DFT results

According to r²SCAN+U, KCaUCl6 (P-31c) has a DOS effective mass md* of the conduction band of 6.9 m₀, a conduction band effective density of states Nc at room temperature of 4.5e+20 cm^-3, an energy offset of the next same-spin conduction band of 0.00 eV, a separation between Ec↑ and Ec↓ of 0.54 eV, a density-of-states mass md* for holes of 42 m₀ and an effective density of states in the valence band at room temperature of 6.8e+21 cm^-3. At the r2SCAN level, K4NpPu3O8 (R-3m) shows a DOS effective mass md* of the conduction band of 21 m₀, a conduction band effective density of states Nc at room temperature of 2.4e+21 cm^-3, an energy offset of the next same-spin conduction band of 0.00 eV, a hole eff. mass of 23 m₀, a density-of-states mass md* for holes of 24 m₀ and an effective density of states in the valence band at room temperature of 2.9e+21 cm^-3. According to r²SCAN+rVV10, diaboleite (Pb2Cu(OH)4Cl2) has a DOS effective mass md* of the conduction band of 13 m₀, a conduction band effective density of states Nc at room temperature of 1.2e+21 cm^-3, an energy offset of the next same-spin conduction band of 1.02 eV, a hole eff. mass of 1.9 m₀, a density-of-states mass md* for holes of 9.3 m₀ and an effective density of states in the valence band at room temperature of 7.2e+20 cm^-3. At the r2SCAN level, LiUVO6 (P-1) shows a DOS effective mass md* of the conduction band of 25 m₀, a conduction band effective density of states Nc at room temperature of 3.2e+21 cm^-3, a CB1–CB2 separation of 0.04 eV, a hole eff. mass of 3.6 m₀, a density-of-states mass md* for holes of 3.8 m₀ and an effective density of states in the valence band at room temperature of 1.9e+20 cm^-3. At the r2SCAN level, TlCm3O6 (Cmc21) shows a DOS effective mass md* of the conduction band of 0.44 m₀, a conduction band effective density of states Nc at room temperature of 7.3e+18 cm^-3, an energy offset of the next same-spin conduction band of 0.41 eV, a hole eff. mass of 8.9 m₀, a density-of-states mass md* for holes of 5.3 m₀ and an effective density of states in the valence band at room temperature of 3e+20 cm^-3. At the r²SCAN+rVV10 level, BaSrPH (Amm2) shows a DOS effective mass md* of the conduction band of 0.63 m₀, a conduction band effective density of states Nc at room temperature of 1.3e+19 cm^-3, a CB1–CB2 separation of 1.41 eV, a hole eff. mass of 0.60 m₀, a density-of-states mass md* for holes of 0.71 m₀ and an effective density of states in the valence band at room temperature of 1.5e+19 cm^-3. At the r2SCAN level, Na2BeS2 (Ibam) shows a DOS effective mass md* of the conduction band of 0.34 m₀, a conduction band effective density of states Nc at room temperature of 4.9e+18 cm^-3, a CB1–CB2 separation of 0.29 eV, a hole eff. mass of 2.6 m₀, a density-of-states mass md* for holes of 5.3 m₀ and an effective density of states in the valence band at room temperature of 3.1e+20 cm^-3. At the r²SCAN+rVV10 level, cubic Cs3Sb (Fm-3m) shows a DOS effective mass md* of the conduction band of 0.88 m₀, a conduction band effective density of states Nc at room temperature of 2.1e+19 cm^-3, a CB1–CB2 separation of 0.00 eV, a hole eff. mass of 0.96 m₀, a density-of-states mass md* for holes of 3.1 m₀ and an effective density of states in the valence band at room temperature of 1.4e+20 cm^-3. According to r2SCAN, BaCO3 (C2/m) has a DOS effective mass md* of the conduction band of 0.93 m₀, a conduction band effective density of states Nc at room temperature of 2.2e+19 cm^-3, a CB1–CB2 separation of 0.76 eV, a hole eff. mass of 3.4 m₀, a density-of-states mass md* for holes of 6.9 m₀ and an effective density of states in the valence band at room temperature of 4.5e+20 cm^-3. According to r²SCAN+U, PbVO(PO4) (P-1) has a DOS effective mass md* of the conduction band of 8.5 m₀, a conduction band effective density of states Nc at room temperature of 6.2e+20 cm^-3, an energy offset of the next same-spin conduction band of 1.09 eV, a hole eff. mass of 4.1 m₀, a density-of-states mass md* for holes of 7.4 m₀ and an effective density of states in the valence band at room temperature of 5.1e+20 cm^-3. According to r²SCAN+rVV10, Cs2Se2 (Pbam) has a DOS effective mass md* of the conduction band of 2.2 m₀, a conduction band effective density of states Nc at room temperature of 8.1e+19 cm^-3, a CB1–CB2 separation of 0.23 eV, a hole eff. mass of 1.1 m₀, a density-of-states mass md* for holes of 1.6 m₀ and an effective density of states in the valence band at room temperature of 5.1e+19 cm^-3. According to r²SCAN+rVV10, Rb2SnBr2F4 (I4/mmm) has a DOS effective mass md* of the conduction band of 0.57 m₀, a conduction band effective density of states Nc at room temperature of 1.1e+19 cm^-3, a CB1–CB2 separation of 2.83 eV, a hole eff. mass of 2.4 m₀, a density-of-states mass md* for holes of 4.2 m₀ and an effective density of states in the valence band at room temperature of 2.2e+20 cm^-3. At the r2SCAN level, Bi2ZnSnO6 (P21/c) shows a DOS effective mass md* of the conduction band of 2.1 m₀, a conduction band effective density of states Nc at room temperature of 7.6e+19 cm^-3, a CB1–CB2 separation of 0.06 eV, a hole eff. mass of 3.0 m₀, a density-of-states mass md* for holes of 8.2 m₀ and an effective density of states in the valence band at room temperature of 5.9e+20 cm^-3. At the r2SCAN level, Na2LiRhH4 (Cmcm) shows a DOS effective mass md* of the conduction band of 0.81 m₀, a conduction band effective density of states Nc at room temperature of 1.8e+19 cm^-3, a CB1–CB2 separation of 0.17 eV, a hole eff. mass of 0.77 m₀, a density-of-states mass md* for holes of 8.3 m₀ and an effective density of states in the valence band at room temperature of 6.1e+20 cm^-3. According to r2SCAN, NaTl(BH4)2 (R-3m) has a DOS effective mass md* of the conduction band of 1.7 m₀, a conduction band effective density of states Nc at room temperature of 5.4e+19 cm^-3, a CB1–CB2 separation of 1.18 eV, a hole eff. mass of 0.91 m₀, a density-of-states mass md* for holes of 0.89 m₀ and an effective density of states in the valence band at room temperature of 2.1e+19 cm^-3. According to r²SCAN+U, Sr3CoPtO6 (C2/c) has a DOS effective mass md* of the conduction band of 5.3 m₀, a conduction band effective density of states Nc at room temperature of 3e+20 cm^-3, an energy offset of the next same-spin conduction band of 0.01 eV, a separation between Ec↑ and Ec↓ of 0.14 eV, a hole eff. mass of 2.2 m₀ and a density-of-states mass md* for holes of 2.5 m₀.